1. Eu2CdAs2 [Cmc21]: HSE06 hybrid DFT calculated electronic band gap 0.5 eV
2. CaAu₈Al₂ [C2/m, no. 12]: r2SCAN meta-GGA Re εr at 633 nm wavelength -14, imaginary permittivity ε″ at 633 nm 21
3. Cs3La2NpTe6 [C2/m]: r2SCAN+rVV10 n(Cs 5p) per atom summed over filled states 6.0, VBM-referenced center of mass of the occupied Cs 5p partial DOS -8.91 eV, n(La 5d) per atom summed over filled states 1.8, n(La 4f) per atom summed over filled states 0.2, VBM-referenced center of mass of the occupied La 4f partial DOS -1.32 eV, n(Np 6d) per atom summed over filled states 1.9
4. Ba₃Ca₂Ag₄ [C2/m, no. 12]: r2SCAN meta-GGA unscreened plasma frequency 2.61 eV, square root of the mean-square Fermi velocity 3.62 ×10⁵ m/s, resistivity–mean free path product (ρλ) 29.3 ×10⁻¹⁶ Ω m², smallest intraband plasma frequency 1.82 eV, largest principal value of ωp 3.06 eV, figure of merit ρλ along the optimal transport axis 22.3 ×10⁻¹⁶ Ω m²
5. Ce₃Os [Pnma, no. 62]: r2SCAN meta-GGA cell volume per atom 28 Å3/atom
6. HfMnZn₁₁ [C2/m, no. 12]: r2SCAN meta-GGA n(Hf 5d) per atom summed over filled states 3.9, EF-referenced center of mass of the occupied Hf 5d partial DOS -2.14 eV, n(Mn 3d) per atom summed over filled states 5.9, EF-referenced center of mass of the occupied Mn 3d partial DOS -3.00 eV, n(Zn 3d) per atom summed over filled states 10, EF-referenced center of mass of the occupied Zn 3d partial DOS -7.91 eV
7. Cs₃Mo₂Cl₉ [P6₃/mmc, no. 194]: r2SCAN+U+rVV10 average Bader volume of Cs 36.1 Å3, average Bader volume of Mo 13.8 Å3, average Bader volume of Cl 30.2 Å3
8. TbCoO₃ [Pnma, no. 62]: r2SCAN+U shifted to the HSE06 gap static refractive index n(0) 2.35, high-frequency dielectric constant ε∞ 5.53, refractive index at a wavelength of 589 nm 2.48, Δn (long-wavelength limit) 0.045, Δn at 589 nm 0.056, Abbe number Vd 12